Calculated properties

1. AgLaSrSe2S (Cmcm, #63), selenium antisite on the sulfur site (SeS), in the growth that favours it most: r²SCAN+rVV10 with HSE06 band edges formation energy with Fermi level at valence band top (charge 0) -0.01 eV